Q: What does r²SCAN give for intermetallic Zr2CuAl (#225)?
A: The atomic volume is 18.4 A^3/atom.

Q: What does r²SCAN+rVV10 give for the (100) surface of CsNdCdTe3 (Cmcm) (atoms: as cut, against: water) (remark: a learned potential puts a cut that couldn't be used 0.05 J/m² lower; 4f levels left out)?
A: The ionisation energy I at the semilocal level is 4.45 eV, the semi-local DFT electron affinity (EA) is 2.84 eV, the driving force for photocatalytic hydrogen evolution at pH 7 (semilocal DFT) is 1.19 eV, the semilocal DFT driving force for water oxidation at pH 7 is -0.80 eV and the minimum band-edge margin for straddling the water redox potentials at neutral pH at the semi-local level is -0.80 eV.

Q: What does HSE give for double perovskite Sr2CoNbO6 (#225)?
A: The theoretical minimum direct band gap is 3.82 eV, the ρ_calc is 6.05 g cm⁻³ and the ΔE vs. competing phases is -4 meV/atom.

Task: estimate the r²SCAN result for LiMn3O6 (lithium manganese oxide) (#8).
Answer: formation energy from the elements -2.10 eV per atom

Task: estimate the r²SCAN result for the intermetallic SrPd2In (10-12) surface (#194).
Answer: E_vac − E_F 3.47 eV

Q: What does r²SCAN+U, scaled to measurement give for CdMoTeO6 (P-421m)?
A: The r2SCAN+U-derived photon energy of Mn(II) emission is 2.03 eV.

Task: estimate the r²SCAN+rVV10 result for Sr14Sn3As12 (strontium tin arsenide) (#146).
Answer: modulus of elasticity in shear 27 GPa and Young's modulus (Y) 66 GPa

Q: What does r²SCAN give for the intermetallic CeMgPd (10-10) surface (#189)?
A: The surface energy σ is 1.06 J m-2.

Q: What does r²SCAN give for the intermetallic Mn5Ga (310) surface (#12) (remark: perhaps lowered by a distortion)?
A: The surface energy σ is 1.45 J m-2.

Task: estimate the GGA-PBEsol result for La2SnSb (lanthanum tin antimonide) (#63).
Answer: ρ_calc 6.63 g cm⁻³, ΔE vs. competing phases 13 meV/atom and electronic density of states at the Fermi level N(E_F) 0.48 per eV per atom

Q: What does r²SCAN+rVV10 give for the CuAuInAlSe4 (101) surface (#82)?
A: The surface energy σ is 0.38 J m-2.

Task: estimate the r²SCAN result for Pd3Pb2Te (Cmcm).
Answer: atomic volume 21.9 A^3/atom